At the PW91 level, CoNiSi₄ (P4/mmm, #123) shows a theoretical band gap of 0.00 eV. At the HSE06@PBE level, ordered InGa₀.₅Al₀.₅Se₃ (Cm, #8) shows a theoretical band gap of 1.62 eV.